Formula	Case	Functional	Remark	ε(+1/-1) − E_VBM (monoclinic HfO2) [eV]
H interstitial defect in the vicinity of the monoclinic HfO2(001)/a-SiO2 interface	site in a-SiO2 at 0.5 Å from interface no. 1, bound to 1 O in the +1 state and to 2 Hf in the -1 state	HISS	one site in one model; its depth differs with its charge; the same calculation in HSE06 missed its lab check	4.98